First-principles data

[CCSD(T)//ωB97X-D3(BJ)] H-atom loss on electron ionization of gaseous AlH2(OSiH3) (products: AlH(OSiH3)⁺ + H + 2 e⁻) (remark: not checked against measurements): 0 K thermochemical threshold energy = 10.57 eV
[r2SCAN-D4//ωB97X-D3(BJ)] gas-phase ion-pair formation e⁻ + SeH(vinyl) → Se(vinyl)⁺ (rearranged) + H⁻ + e⁻ (remark: not checked against measurements; a ground state's spin is unsure): 0 K thermochemical threshold energy = 10.83 eV
[PBE0-D3(BJ)//ωB97X-D3(BJ)] the gas-phase dissociative ionization e⁻ + IrMeF3 → IrMeF2⁺ + F + 2 e⁻ (remark: not checked against measurements; a ground state's spin is unsure): 0 K thermochemical threshold energy = 12.48 eV
[r2SCAN-D4//ωB97X-D3(BJ)] gas-phase dissociative ionization e⁻ + InH2(NHMe) → InH(NHMe)⁺ + H + 2 e⁻ (remark: not checked against measurements): 0 K thermochemical threshold energy = 9.57 eV
[B2GP-PLYP-D3(BJ)//ωB97X-D3(BJ)] the gas-phase dissociative ionization e⁻ + VOCl3 → VOCl2⁺ + Cl + 2 e⁻ (remark: not checked against measurements): 0 K thermochemical threshold energy = 13.04 eV
[PBE0-D3(BJ)//ωB97X-D3(BJ)] the gas-phase dissociative electron attachment e⁻ + RhCp(cod) → RhCp⁻ + cod, cod: 1,5-cyclooctadiene (remark: not checked against measurements): 0 K thermochemical threshold energy = 2.98 eV
[PBE0-D3(BJ)//ωB97X-D3(BJ)] gas-phase ion-pair formation e⁻ + MoCpCl → MoCp⁺ + Cl⁻ + e⁻ (remark: not checked against measurements): 0 K thermochemical threshold energy = 7.55 eV
[ωB97M-V//ωB97X-D3(BJ)] electron-induced loss of a singly charged bromine cation from gas-phase CF3Br leaving neutral CF3 and 2 free electrons: 0 K thermochemical threshold energy = 14.69 eV
[PBE0-D3(BJ)//ωB97X-D3(BJ)] gas-phase dissociative electron attachment e⁻ + SnMe3(NC4H8) → SnMe2(NC4H8)⁻ + CH3, ligand: pyrrolidino (remark: not checked against measurements): 0 K thermochemical threshold energy = 1.11 eV
[B2GP-PLYP-D3(BJ)//ωB97X-D3(BJ)] gas-phase ion-pair formation e⁻ + TiMe3 → TiMe2⁺ + CH3⁻ + e⁻ (remark: not checked against measurements): 0 K thermochemical threshold energy = 9.44 eV
[B2GP-PLYP-D3(BJ)//ωB97X-D3(BJ)] gas-phase dissociative ionization e⁻ + La(iPrCp)3 → La(iPrCp)2⁺ (rearranged) + iPrCp + 2 e⁻ (remark: not checked against measurements): 0 K thermochemical threshold energy = 8.61 eV
[B2GP-PLYP-D3(BJ)//ωB97X-D3(BJ)] gas-phase NH3⁺ formation via e⁻ + TiF(NH3) → TiF + NH3⁺ + 2e⁻ (remark: not checked against measurements; a ground state's spin is unsure): 0 K thermochemical threshold energy = 10.99 eV
[ωB97M-V//ωB97X-D3(BJ)] gas-phase dissociative ionization e⁻ + Ir(C5Me5) → Ir + C5Me5⁺ + 2 e⁻ (remark: not checked against measurements; includes a large, rough spin-orbit shift; a ground state's spin is unsure): 0 K thermochemical threshold energy = 9.81 eV
[B2GP-PLYP-D3(BJ)//ωB97X-D3(BJ)] ion-pair production in the gas phase (e + TeH(SH) → TeH⁺ + SH⁻ + e) (remark: not checked against measurements): 0 K thermochemical threshold energy = 8.86 eV
[B2GP-PLYP-D3(BJ)//ωB97X-D3(BJ)] I-atom loss on electron ionization of gaseous SiOI (products: SiO⁺ + I + 2 e⁻) (remark: not checked against measurements): 0 K thermochemical threshold energy = 12.19 eV
[ωB97M-V//ωB97X-D3(BJ)] the gas-phase dissociative ionization e⁻ + SiCl3(dmp) → SiCl2(dmp) + Cl⁺ + 2 e⁻, dmp: 3-dimethylaminopropyl (remark: not checked against measurements): 0 K thermochemical threshold energy = 17.59 eV